{"compound": "W2ZrC3", "space_group": "P-3m1", "method": "DFT-PBEsol", "calculated band gap [eV]": 0.00}
{"compound": "WMo", "space_group": "R-3m", "method": "LAK", "calculated band gap [eV]": 0.00}